Calculated properties

Compound & System & Theory & Remark & Activation barrier from the adsorbed reactant [eV] & Reverse activation barrier from the separately adsorbed products [eV] & Energy of the transition state less that on the clean surface, both relative to the gas [eV] \\
\hline
the reaction HCHO* → HCO* + H* on Mo(110) precovered with 1.8 CH2CHCHCH2 per nm² & 1.12 nm² cell & r2SCAN+rVV10//rev-vdW-DF2 & the same calculation in rev-vdW-DF2 missed its lab check on clean surfaces' barriers; the layer has a lower arrangement that the search missed & 0.42 & 1.09 & -0.06 \\